Calculated properties

Mg3SeS2 (Cc)
functional: derived from HSE06, and from the study of self-trapping (r²SCAN+rVV10, with the carrier's self-interaction removed), with any spin-orbit correction
calculated band gap, with any spin-orbit shift, less the depth of the self-trapped hole's level: 3.07 eV

orthorhombic TaMg2N3 (Cmc21)
functional: derived from HSE06, and from the study of self-trapping (r²SCAN, with the carrier's self-interaction removed), with any spin-orbit correction
calculated band gap, with any spin-orbit shift, less the depth of the self-trapped hole's level: 3.60 eV

barytocalcite Ba0.5Ca0.5CO3
functional: derived from HSE06, and from the study of self-trapping (r²SCAN+rVV10, with the carrier's self-interaction removed), with any spin-orbit correction
calculated band gap, with any spin-orbit shift, less the depth of the self-trapped hole's level: 4.68 eV

Rb2SeS (Cmcm)
functional: derived from HSE06, and from the study of self-trapping (r²SCAN+rVV10, with the carrier's self-interaction removed), with any spin-orbit correction
calculated band gap, with any spin-orbit shift, less the depth of the self-trapped hole's level: 1.42 eV

orthorhombic-I hafnium oxide (Pbca)
functional: derived from HSE06, and from the study of self-trapping (r²SCAN, with the carrier's self-interaction removed), with any spin-orbit correction
calculated band gap, with any spin-orbit shift, less the depth of the self-trapped hole's level: 4.24 eV

orthorhombic ZnDyCsO3 (Cmcm)
functional: derived from HSE06, and from the study of self-trapping (r²SCAN, with the carrier's self-interaction removed), with any spin-orbit correction
remark: 4f levels left out
calculated band gap, with any spin-orbit shift, less the depth of the self-trapped hole's level: 2.50 eV

orthorhombic aluminum tetraoxycarbide (Cmc21)
functional: derived from HSE06, and from the study of self-trapping (r²SCAN, with the carrier's self-interaction removed), with any spin-orbit correction
calculated band gap, with any spin-orbit shift, less the depth of the self-trapped hole's level: 3.31 eV

ilmenite-type ZnSnO3 (R-3)
functional: derived from HSE06, and from the study of self-trapping (r²SCAN, with the carrier's self-interaction removed), with any spin-orbit correction
calculated band gap, with any spin-orbit shift, less the depth of the self-trapped hole's level: 2.27 eV